| Crystal | System | Functional | Remark | Result |
|---|---|---|---|---|
| the reaction BF2* → BF* + F* on Pt(111) | - | harmonic transition-state theory on optB88-vdW//rev-vdW-DF2 | the same calculation in rev-vdW-DF2 missed its lab check on barriers | log10 kf(200 °C) in s⁻¹ -2.4; log10 kf(300 °C) in s⁻¹ 0.2; log10 kf(400 °C) in s⁻¹ 2.0; common logarithm of the rate constant of the back reaction in s⁻¹ per site, at 300 °C and unit coverages 10.6 |
| reaction Al(Me-amd)(CH3)* → Al(CH3)* + Me-amd* on Al/Cu-terminated θ-CuAl2(101) | Me-amd: N,N'-dimethylacetamidinate | harmonic transition-state theory on rev-vdW-DF2 | this method missed its lab check on barriers | log10 kf(200 °C) in s⁻¹ 6.6; log10 kf(300 °C) in s⁻¹ 7.5; log10 kf(400 °C) in s⁻¹ 8.0; common logarithm of the rate constant of the back reaction in s⁻¹ per site, at 300 °C and unit coverages 10.2 |
| the reaction Al(N(CH3)2)2* + NiCl2* → Al(N(CH3)2)2Cl* + NiCl* on Al-terminated Ni2Al3(10-11) | - | harmonic transition-state theory on RPBE//rev-vdW-DF2 | - | lg(kf/s⁻¹) at 200 °C, site-normalised, unit coverages 4.5; lg(kf/s⁻¹) at 300 °C, site-normalised, unit coverages 5.9; lg(kf/s⁻¹) at 400 °C, site-normalised, unit coverages 6.8; common logarithm of the rate constant of the back reaction in s⁻¹ per site, at 300 °C and unit coverages 1.3 |
| the reaction Ni(PF3)4* → Ni(PF3)3* + PF3* on Ni/Si-terminated NiSi(010) (axes b < a < c) | - | harmonic transition-state theory on r²SCAN+rVV10//rev-vdW-DF2 | the same calculation in rev-vdW-DF2 missed its lab check on barriers; the surface itself rearranges; only an estimate, as no saddle converged | log10 kf(200 °C) in s⁻¹ -1.1; log10 kf(300 °C) in s⁻¹ 1.3; log10 kf(400 °C) in s⁻¹ 2.9; common logarithm of the rate constant of the back reaction in s⁻¹ per site, at 300 °C and unit coverages -13.8; common logarithm of the reaction probability per molecule striking the surface from the gas at 300 °C -11.2 |
| the reaction CoH(PF3)4* + H* → Co(PF3)4* + H2* on Co/Si-terminated CoSi2(110) | - | harmonic transition-state theory on RPBE//rev-vdW-DF2 | - | lg(kf/s⁻¹) at 200 °C, site-normalised, unit coverages 3.5; lg(kf/s⁻¹) at 300 °C, site-normalised, unit coverages 5.3; lg(kf/s⁻¹) at 400 °C, site-normalised, unit coverages 6.6; common logarithm of the rate constant of the back reaction in s⁻¹ per site, at 300 °C and unit coverages 13.1 |
| reaction NiO(iPr-dad)* → NiO* + iPr-dad* on Ni(111) | iPr-dad: 1,4-diisopropyl-1,4-diazabutadiene | harmonic transition-state theory on r²SCAN+rVV10//rev-vdW-DF2 | the same calculation in rev-vdW-DF2 missed its lab check on barriers; its magnetic state may differ from rev-vdW-DF2's | log10 kf(200 °C) in s⁻¹ 2.8; log10 kf(300 °C) in s⁻¹ 4.5; log10 kf(400 °C) in s⁻¹ 5.8 |
| the reaction N2H4* + Br* → NH2NH* + HBr* on Mo(321) precovered with 6.3 Br per nm² | 1.11 nm² cell | harmonic transition-state theory on optB88-vdW//rev-vdW-DF2 | the same calculation in rev-vdW-DF2 missed its lab check on clean surfaces' barriers; the layer rearranges into a higher form than its reference, and a lower one may exist | lg(kf/s⁻¹) at 200 °C, site-normalised, unit coverages -4.6; lg(kf/s⁻¹) at 300 °C, site-normalised, unit coverages -1.5; lg(kf/s⁻¹) at 400 °C, site-normalised, unit coverages 0.7; common logarithm of the rate constant of the back reaction in s⁻¹ per site, at 300 °C and unit coverages 6.1 |
| surface step Rh(acac)(CO)2* → Rh(acac)(CO)* + CO* on Al-precovered Rh(111) (11.4 Al/nm²) | 1.57 nm² cell, acac: acetylacetonate | harmonic transition-state theory on r²SCAN+rVV10//rev-vdW-DF2 | the same calculation in rev-vdW-DF2 missed its lab check on clean surfaces' barriers; the surface itself rearranges; a bond is so stretched that an adsorbate may be little more than its pieces; it may split as it lands; the layer has a lower arrangement that the search missed; the search may have missed a lower arrangement of the layer; the slab's lower magnetic state isn't used; may be too fast, as any rise to the separated fragments isn't counted | log10 kf(200 °C) in s⁻¹ 6.0; log10 kf(300 °C) in s⁻¹ 7.2; log10 kf(400 °C) in s⁻¹ 8.0 |
| the reaction CC(O)CO* → CCO* + CO* on Ir(100) | - | harmonic transition-state theory on rev-vdW-DF2 | this method missed its lab check on barriers | log10 kf(200 °C) in s⁻¹ 12.0; log10 kf(300 °C) in s⁻¹ 12.2; log10 kf(400 °C) in s⁻¹ 12.4; common logarithm of the rate constant of the back reaction in s⁻¹ per site, at 300 °C and unit coverages -2.7 |
| the reaction CH3NC* → CH2NC* + H* on Ni-terminated δ-Ni2Si(100) (axes b < a < c) precovered with 15.3 Si per nm² | 1.05 nm² cell | harmonic transition-state theory on optB88-vdW//rev-vdW-DF2 | the same calculation in rev-vdW-DF2 missed its lab check on clean surfaces' barriers; the barrier may be too high, as the path starts above the reactants' lowest state; the surface itself rearranges | log10 kf(200 °C) in s⁻¹ 3.1; log10 kf(300 °C) in s⁻¹ 4.9; log10 kf(400 °C) in s⁻¹ 6.1; common logarithm of the rate constant of the back reaction in s⁻¹ per site, at 300 °C and unit coverages 4.6 |
| Al(CH3)3Cl(ads) → Al(CH3)3(ads) + Cl(ads) on the Ru(0001) surface | - | harmonic transition-state theory on r²SCAN+rVV10//rev-vdW-DF2 | the same calculation in rev-vdW-DF2 missed its lab check on barriers; a bond is so stretched that an adsorbate may be little more than its pieces; only an estimate, as no saddle converged | log10 kf(200 °C) in s⁻¹ 10.1; log10 kf(300 °C) in s⁻¹ 10.6; log10 kf(400 °C) in s⁻¹ 11.0 |
| bond scission in Zr(CH3O)(CH3)* to give Zr(CH3O)* and CH3* on ZrSi2(021) with Si termination (axis convention c < a < b) | - | harmonic transition-state theory on rev-vdW-DF2 | this method missed its lab check on barriers | log10 kf(200 °C) in s⁻¹ 9.9; log10 kf(300 °C) in s⁻¹ 10.4; log10 kf(400 °C) in s⁻¹ 10.8; common logarithm of the rate constant of the back reaction in s⁻¹ per site, at 300 °C and unit coverages 4.0 |